formula; functional; remark; activation barrier relative to the adsorbed reactant [eV]
cyclo[C(CH2CH3)CH(O)CHCHCHCH]* + * → cyclo[C(CH2CH2)CH(O)CHCHCHCH]* + H* over Ru(10-15); rev-vdW-DF2; this method missed its lab check; 0.44